Calculated properties

## adsorbate-free Cu(111) against model SiOCH (methylated a-SiO₂, 2.8 Si-bound CH₃ and 1.4 OH per square nanometre), initial uptake of bis(cyclopentadienyl)ruthenium after the inhibitor butylphosphonic acid (100 Pa; a layer with a one-molecule gap in each cell wherever it stays, which leaves SiOCH with none), precursor at 10 Pa
transition-state theory on rev-vdW-DF2//r2SCAN+rVV10 (no better than guessing on published processes) results
remark: this method missed its lab check on sticking probabilities; first steps on ideal surfaces, not a film's selectivity; one patch of a glass that a learned potential made; the slab may have a lower form; this approach missed its lab check on selectivity; uptake on Cu(111) is rough; uptake on SiOCH may be too low
lg of the substrate-to-substrate uptake rate ratio, Cu(111) divided by SiOCH, T = 250 °C: -16.0
lg of the substrate-to-substrate uptake rate ratio, Cu(111) divided by SiOCH, T = 350 °C: -13.5